Computed values

| formula | space group | system | theory | remark | result |
|---|---|---|---|---|---|
| rhombohedral Ba6Mg7 | No. 166 | neutral Ba-site vacancy (V_Ba) (14-fold site), cell size N_atoms = 26 | N12 | - | density of electronic states g(E) within roughly 0.4 eV on either side of the Fermi level 1.018 states/eV per atom |
| tetragonal AgZn2Ga | No. 123 | - | LDA | doubtful: the k-mesh, or the interpolation on it, may be too coarse | density of electronic states g(E) within roughly 0.4 eV on either side of the Fermi level 0.272 states/eV per atom |
| Hf2ZrFe9 | R-3m | Mo substituting for Zr, 1 in 4 | r²SCAN+rVV10 | - | density of electronic states g(E) within roughly 0.4 eV on either side of the Fermi level 0.543 states/eV per atom; spin polarization near the Fermi level -11.72 %; total spin magnetic moment of the cell 73.32 μB; maximum site-projected spin moment 2.619 μB |
| Hf2WTiO8 | C2 | neutral Hf vacancy, 36-atom cell | r²SCAN | doubtful: the average over energy may be far from the value at the Fermi level itself, and can even change the other way | density of electronic states g(E) within roughly 0.4 eV on either side of the Fermi level 0.181 states/eV per atom |